We ran PBEsol on CuNi₂Ta (Pmmm) (fixed TaPt₂Cu cell) and found that its lowest Γ-point phonon frequency excluding acoustic modes (imaginary reported as negative) is 65.01 cm-1.

When Zn₇HgSe₈ (P3m1) is calculated with PBEsol, the lowest Γ-point phonon frequency excluding acoustic modes (imaginary reported as negative) is 19.02 cm-1, the lattice thermal conductivity (κxx + κyy + κzz)/3 at 300 K is 2.674 W/(m·K), the κL perpendicular to c at 300 K is 3.529 W/(m·K) and the Tr(κL)/3 at 300 K with zero isotopic mass variance is 2.774 W/(m·K).